- ordered Hg₀.₆Zn₀.₄Se in No. 160: DFT-PBEsol formation energy -0.4 eV/atom
- Ta₂MoCo₉ in No. 160: DFT (LDA) (remark: doubtful: it includes the strain energy of another functional's geometry) formation energy -0.2 eV/atom
- Ba6AlSnSb in P-6: DFT-PBEsol formation energy -0.6 eV/atom
- Sr₃CaO in No. 221: hybrid DFT (HSE06) (remark: doubtful: it includes the strain energy of another functional's geometry) formation energy -0.9 eV/atom
- FeIrPdGa in No. 216: SevenNet-0 (machine-learned potential) formation energy -0.3 eV/atom
- Ag₂HgGeS₂Te₂ in No. 40: PET-OMat-S (machine-learned potential) formation energy -0.1 eV/atom
- CeNi in No. 63: OFR2 formation energy -0.3 eV/atom [expt.: formation enthalpy -60.6 kJ/mol, or -0.314 eV/atom (298 K, high temperature calorimetry)]
- HfZr₂TiN₄ in No. 69: r2SCAN+SOC (remark: doubtful: it includes the strain energy of another functional's geometry) formation energy -1.9 eV/atom
- SnPb₄S₃Se₂ in No. 139: AM05 (remark: doubtful: it includes the strain energy of another functional's geometry) formation energy -0.5 eV/atom
- Au₄Mg₃ in No. 71: DFT (r2SCAN) formation energy -0.5 eV/atom
- Ni₃Cu in No. 139: MACE-MPA-0 (machine-learned potential) formation energy 0.0 eV/atom
- Sr₂PtZn₃Ga₄ in No. 115: DFT-PBEsol formation energy -0.5 eV/atom
- NaLiRu₂S₆ in No. 5: DFT (LDA) (remark: doubtful: it includes the strain energy of another functional's geometry) formation energy -0.6 eV/atom
- Cu₂AlGaTe₄ in No. 7: DFT-PBEsol formation energy -0.3 eV/atom
- Rh₄AuSn₃ in No. 123: BEEF-vdW formation energy -0.3 eV/atom
- Sc₂PdCu in No. 123: hybrid DFT (HSE06) (remark: doubtful: it includes the strain energy of another functional's geometry) formation energy -0.7 eV/atom
- La₄AuAg₂In in No. 166: DFT-PBEsol formation energy -0.4 eV/atom
- Ti₃Pt₄ in No. 139: DFT (LDA) (remark: doubtful: it includes the strain energy of another functional's geometry) formation energy -0.8 eV/atom
- K₂Cu₂TiSe₄ in No. 21: SevenNet-l3i5+D3(BJ) (machine-learned potential) formation energy -1.0 eV/atom
- ZnNbVO₆ in No. 8: r2SCAN-L formation energy -2.4 eV/atom
- TiFe3Tl2 in P4/mmm: DFT (r2SCAN) (remark: doubtful) formation energy 0.3 eV/atom
- Au₂CuZrTe₄ in No. 121: DFT (r2SCAN) formation energy -0.3 eV/atom
- CrPt₂Ag in No. 123: BEEF-vdW formation energy -0.2 eV/atom
- CuSnSb in I4mm: r2SCAN+D3(BJ) formation energy 0.2 eV/atom
- TaW₃Te₈ in No. 187: rev-vdW-DF2 formation energy -0.1 eV/atom
- spinel Y2CdS4 in Fd-3m: revTPSS formation energy -1.7 eV/atom
- V₆MnCo in No. 200: DFT-PBEsol formation energy -0.2 eV/atom
- WCo in No. 51: DFT (r2SCAN) formation energy 0.2 eV/atom
- Pb2ScO3F in P4/nmm: hybrid DFT (HSE06) formation energy -2.2 eV/atom
- RhIn2 in Fm-3m: PET-OMat-S (machine-learned potential) formation energy -0.3 eV/atom
- Re₂MoSe₄Te₂ in No. 156: OFR2 (remark: doubtful: it includes the strain energy of another functional's geometry) formation energy -0.2 eV/atom
- Ag7Zn3 in C2/m: hybrid DFT (HSE06) (remark: doubtful: it includes the strain energy of another functional's geometry) formation energy 0.0 eV/atom